First-principles data

We ran r2SCAN meta-GGA on Ir2CuZn3 (Cmmm, no. 65) (in the Ir2AuZn3 lattice) and found that its electronic DOS in a window of about ±0.2 eV centered on the Fermi energy is 0.192 states/eV per atom.
When Ti6ZnTe2 (P-62m, no. 189) is calculated with PET-OMAD-S (machine-learned potential), the arithmetic mean of the Voigt and Reuss shear moduli is 53.48 GPa, the isotropic Young's modulus in the Voigt–Reuss–Hill (VRH) scheme is 139.8 GPa, the second-order elastic constant C11 is 205.5 GPa, the second-order elastic constant C12 is 85.02 GPa, the second-order elastic constant C13 is 92.03 GPa and the second-order elastic constant C33 is 147.8 GPa.
We ran DFT (PBEsol) on CsRb5Au2Br4 (C2/m, no. 12) and found that its shear sound speed (polycrystalline) is 1.190 km/s and its θD^el is 114.4 K.
We ran DFT (PBEsol) on TiNi4Au (F-43m, no. 216) and found that its mean atomic volume is 12.1 Å³ per atom.
When NiCu3In2 (P-3m1, no. 164) (+2.4% equibiaxial strain in (10-10), other strain components zero) is calculated with r2SCAN meta-GGA, the computed band-gap energy is 0.00 eV.
We ran HSEsol+SOC on Y2Ni2Te (P-6m2, no. 187) (remark: without LO-TO splitting) and found that its highest optical phonon frequency at Γ is 247 1/cm.
We ran HSE06 hybrid DFT on TiNb2 (Cmmm, no. 65) and found that its E_f is 0.07 eV per atom.
We ran r2SCAN meta-GGA on Mg2CdHgTe4 (Pm, no. 6) and found that its E_f is -0.65 eV per atom.
When SnGe3Si8 (P3m1, no. 156) is calculated with GFN1-xTB (tight binding), the mean atomic volume is 23.3 Å³ per atom.
When Sc2ZrAlC (P4/mmm, no. 123) is calculated with DFT (PBEsol), the mean atomic volume is 17.8 Å³ per atom.
We ran r2SCAN+rVV10+SOC on HfPd2 (I4/mmm) and found that its E_f is -0.82 eV per atom.
When Sb3Se2 (R-3m, no. 166) ((0001) biaxial strain, ε = -3.6%) is calculated with PBEsol+SOC, the electronic DOS in a window of about ±0.2 eV centered on the Fermi energy is 0.474 states/eV per atom and the average in-plane stress (tensile positive) is -2.450 GPa.